HSE06 ΔSCF on r²SCAN+rVV10 geometries run on chlorinated monoclinic HfO₂(-111) bearing Cl at 2.3 terminal and 6.9 bridging sites per nm², O atom (bonded to H and C, and to Hf of the surface; donating an H bond to Cl) of intact adsorbed MeOH, adsorbate coverage of 0.76 per nm² (remark: its lab check passed, but had no case like this) finished: O 1s binding energy (referenced to the vacuum level of the adsorbate-free surface, calibrated to one measured line) = 538.95 eV, ΔBE(O 1s) vs. the substrate peak = 1.91 eV